Computed values

formula	symmetry	functional	mean Ga-site bond distance (CN = 8) [Å]
HgGa2PbBr4	C2/m	r2SCAN	3.252
Ga<sub>2</sub>AuAg<sub>3</sub>La<sub>2</sub>Mg<sub>2</sub>	C2, No. 5	r2SCAN	2.871